| formula | symmetry | method | result |
|---|---|---|---|
| defect pyrochlore Fe<sub>2</sub>RbF<sub>6</sub> | - | DFT (r2SCAN) | maximum local magnetic moment 3.78 Bohr magnetons; magnetic polarization J 0.01 T; unsigned degree of spin polarisation at E<sub>F</sub> 20 %; E(lowest non-FM order) − E(FM) -42 meV per magnetic atom |
| NiSr<sub>2</sub>PoO<sub>6</sub> | Fm-3m | r2SCAN+U | maximum local magnetic moment 1.61 Bohr magnetons; magnetic polarization J 0.00 T; E(lowest non-FM order) − E(FM) -100 meV per magnetic atom |
| Th6Mn23-type Zr6Fe23 | Fm-3m | DFT (r2SCAN) | maximum local magnetic moment 2.81 Bohr magnetons; magnetic polarization J 1.45 T; unsigned degree of spin polarisation at E<sub>F</sub> 33 %; E(lowest non-FM order) − E(FM) 63 meV per magnetic atom |
| CuFe<sub>2</sub>As<sub>2</sub>O<sub>10</sub>H<sub>2</sub> | P-1 | r2SCAN+U | maximum local magnetic moment 3.96 Bohr magnetons; magnetic polarization J 0.00 T |
| Pt<sub>3</sub>Ni<sub>3</sub>Mn<sub>2</sub> | R-3m | DFT (PBE) | maximum local magnetic moment 3.52 Bohr magnetons; magnetic polarization J 1.05 T; unsigned degree of spin polarisation at E<sub>F</sub> 4 %; E(lowest non-FM order) − E(FM) 46 meV per magnetic atom |
| SrCrU2N5 | Immm | DFT (r2SCAN) | maximum local magnetic moment 1.87 Bohr magnetons; magnetic polarization J 0.00 T; E(lowest non-FM order) − E(FM) -36 meV per magnetic atom |
| Na₂CoO₃ | Cc | DFT (r2SCAN) | maximum local magnetic moment 2.81 Bohr magnetons; magnetic polarization J 0.00 T; E(lowest non-FM order) − E(FM) -207 meV per magnetic atom |
| MoCeO<sub>3</sub> | R3c | r2SCAN+U | maximum local magnetic moment 1.66 Bohr magnetons; magnetic polarization J 0.00 T; E(lowest non-FM order) − E(FM) -48 meV per magnetic atom |